Compound	Symmetry	System	Theory	Cell volume per atom [A^3/atom]
NbWRu2O8	P2/m	-	PBE	11.3
Sr2MgGe2O7	P-421m	+0.5% uniaxial strain along [001]	rigid-ion Morse (force field)	15.8